DFT results

- Zr2TiCo2Si3 (Cmc21): HISS near-Fermi-level density of states (DOS, window half-width ≈ 0.4 eV) 0.432 states/eV per atom
- Au2 Ba1 Mg1 Zn1 (F222), I4̄m2-type ordering: BEEF-vdW near-Fermi-level density of states (DOS, window half-width ≈ 0.4 eV) 0.458 states/eV per atom
- Au1 Cu1 In2 Pd6 (P1̄), biaxially strained by +1.6% in the (001) plane: HSEsol+SOC near-Fermi-level density of states (DOS, window half-width ≈ 0.4 eV) 0.291 states/eV per atom
- Ag2 Co1 Cu3 Sn6 (P3m1): v2-sregTM near-Fermi-level density of states (DOS, window half-width ≈ 0.4 eV) 0.431 states/eV per atom
- Co1 O4 Pd1 Zn1 (Imma): DFT-PBEsol near-Fermi-level density of states (DOS, window half-width ≈ 0.4 eV) 0.397 states/eV per atom
- Pt7Co (I4/mmm): DFT (LDA) (remark: not the ground state) near-Fermi-level density of states (DOS, window half-width ≈ 0.4 eV) 1.472 states/eV per atom, max. atomic spin moment m_s 1.952 μ_B
- V7 W5 (Cmmm), with the lattice vectors of Ta₇W₅: DFT-r2SCAN near-Fermi-level density of states (DOS, window half-width ≈ 0.4 eV) 1.291 states/eV per atom
- Ru6 Ta1 Ti5 (Cmmm): DFT-PBEsol near-Fermi-level density of states (DOS, window half-width ≈ 0.4 eV) 0.481 states/eV per atom
- Ag8 In5 Ni1 (Amm2), biaxially strained by -1.5% in the (001) plane: DFT-r2SCAN near-Fermi-level density of states (DOS, window half-width ≈ 0.4 eV) 0.317 states/eV per atom, strain energy 3.700 meV atom⁻¹, mean biaxial stress (tension positive) -2.138 GPa
- Ba3CaTi4O10 (I4/mmm), on the lattice of Ba3EuTi4O10: DFT-HSE06 (remark: doubtful: the cells may be in different spin or electronic states, so their differences needn't come from the stated change) near-Fermi-level density of states (DOS, window half-width ≈ 0.4 eV) 0.251 states/eV per atom
- Al3 Cu12 Ti1 (Fmm2): DFT-PBEsol near-Fermi-level density of states (DOS, window half-width ≈ 0.4 eV) 0.316 states/eV per atom
- Co8 In1 Zr3 (P3m1), NSP calculation: DFT-PBEsol near-Fermi-level density of states (DOS, window half-width ≈ 0.4 eV) 1.331 states/eV per atom, energy relative to the ferromagnetically initialized state 16.52 meV per Co atom